With DFT-LDA, we obtain for 12.5 cat% La-doped polar orthorhombic HfO₂ (Pca21) with charge-compensating vacancies on 3.12% of the oxygen sites and dopants sequentially filling neighboring cation layers perpendicular to the c axis (zero external stress, Hf₂₈La₄O₆₂ periodic cell, one domain, index 1 for the long axis and 3 for the polar axis, pointing along P relative to fluorite) (remark: not checked against measurements; the polar phase is strongly distorted) a piezoelectric constant d33 of -2.6 pm/V, a piezoelectric constant d31 of 0.5 pm/V, a piezoelectric constant d32 of -1.0 pm/V, a piezoelectric constant d15 of -0.6 pm/V, a piezoelectric constant d24 of 6.4 pm/V and a piezoelectric constant d33,f of a clamped film (along c) of -2.87 pm/V.